Cu2AlBSe4 (#82), Ni_B center, site fraction 1/4 | PBEsol (remark: doubtful: the moment doesn't fit the electron count, so bands are partly filled on this k-mesh) | net spin moment of the cell: 1.593 μB | largest spin moment on one atom: 0.682 μB